Calculated properties

According to PBEsol+D3, GeSi3C3Sn(11-20) surface in P3m1 (6.8 Å thick film) has an electron work function of 4.50 eV. According to LDA, CoNiSi4(11-20) surface in R-3m (7.6 Å thick film) has an electron work function of 5.16 eV.